Computed values

Compound & Case & Theory & Remark & ¹⁷O QCC (C_Q) [MHz] \\
\hline
amorphous InGaZnO4 with a low mass density of 4.75 g cm⁻³ & O atom (bonded to 1 Ga and 2 Zn at 1.78 to 1.97 Å), defect-free, quenched sample 1 & HSE06 on r²SCAN geometries & such values missed their lab check; a learned potential made the glass & 5.70 \\